Calculated properties

manganese phosphorus trisulfide (MnPS<sub>3</sub>) (space group C2/m), -1.5% [100] uniaxial strain by rev-vdW-DF2 => mean atomic volume 19.8 Å³ per atom
SnSiO<sub>4</sub> (space group C2), +1.5% (100) biaxial strain by DFT-PBE => mean atomic volume 18.8 Å³ per atom
beta-Pb<sub>3</sub>P<sub>2</sub>O<sub>8</sub>, +2% (11-20) biaxial strain by DFT (LDA) => m<sub>e</sub>* 0.52 m_e
TaK<sub>3</sub>O<sub>8</sub> (space group I-42m) by PET-OMAD-S (machine-learned potential) => mean atomic volume 15.0 Å³ per atom